Computed values

## barium aluminum tantalate (R$\bar{3}$m)
r²SCAN results
zz component of the Ta electric-field-gradient tensor in its principal axis system: -0.99 ×10²¹ V/m²
(V$_{xx}$ − V$_{yy}$)/V$_{zz}$ at the Ta site: 0.00
Ta NQCC (absolute value): 76.0 MHz
highest nuclear quadrupole resonance frequency of tantalum: 16.3 MHz

## Ca1 Pd6 Pt6 (Immm)
r²SCAN results
zz component of the Ca electric-field-gradient tensor in its principal axis system: 0.17 ×10²¹ V/m²
(V$_{xx}$ − V$_{yy}$)/V$_{zz}$ at the Ca site: 0.25
Ca NQCC (absolute value): 0.169 MHz
highest nuclear quadrupole resonance frequency of calcium: 0.036 MHz

## Sr2NiRh3Sb4 (P-4m2)
r²SCAN results
zz component of the Sr electric-field-gradient tensor in its principal axis system: 1.17 ×10²¹ V/m²
(V$_{xx}$ − V$_{yy}$)/V$_{zz}$ at the Sr site: 0.67
Sr NQCC (absolute value): 8.64 MHz
highest nuclear quadrupole resonance frequency of strontium: 1.39 MHz
zz component of the Ni electric-field-gradient tensor in its principal axis system: -0.34 ×10²¹ V/m²
(V$_{xx}$ − V$_{yy}$)/V$_{zz}$ at the Ni site: 0.00

## Cl6 Ge1 Rb1 Sc1 (P312)
r²SCAN+rVV10 results
zz component of the Cl electric-field-gradient tensor in its principal axis system: -6.14 ×10²¹ V/m²
(V$_{xx}$ − V$_{yy}$)/V$_{zz}$ at the Cl site: 0.54
Cl NQCC (absolute value): 12.1 MHz
highest nuclear quadrupole resonance frequency of chlorine: 6.35 MHz

## C7H13O8N (P1)
r²SCAN+rVV10 results
zz component of the N electric-field-gradient tensor in its principal axis system: 2.60 ×10²¹ V/m²
(V$_{xx}$ − V$_{yy}$)/V$_{zz}$ at the N site: 0.75
N NQCC (absolute value): 1.28 MHz
highest nuclear quadrupole resonance frequency of nitrogen: 1.21 MHz

## Cl8 Mg1 Mn3 (R$\bar{3}$m)
r²SCAN+U+rVV10 results
zz component of the Mg electric-field-gradient tensor in its principal axis system: 0.22 ×10²¹ V/m²
(V$_{xx}$ − V$_{yy}$)/V$_{zz}$ at the Mg site: 0.00
Mg NQCC (absolute value): 1.07 MHz
highest nuclear quadrupole resonance frequency of magnesium: 0.320 MHz
zz component of the Mn electric-field-gradient tensor in its principal axis system: 0.89 ×10²¹ V/m²
(V$_{xx}$ − V$_{yy}$)/V$_{zz}$ at the Mn site: 0.17

## FrLiCu2Cl4 (I222)
r²SCAN+rVV10 results
zz component of the Fr electric-field-gradient tensor in its principal axis system: 16.1 ×10²¹ V/m²
(V$_{xx}$ − V$_{yy}$)/V$_{zz}$ at the Fr site: 0.29
zz component of the Li electric-field-gradient tensor in its principal axis system: 0.025 ×10²¹ V/m²
(V$_{xx}$ − V$_{yy}$)/V$_{zz}$ at the Li site: 0.80
Li NQCC (absolute value): 0.024 MHz
highest nuclear quadrupole resonance frequency of lithium: 0.013 MHz

## Cr2Pt6B (Fm-3m)
r²SCAN results
zz component of the Cr electric-field-gradient tensor in its principal axis system: 0.00 ×10²¹ V/m²
zz component of the B electric-field-gradient tensor in its principal axis system: 0.00 ×10²¹ V/m²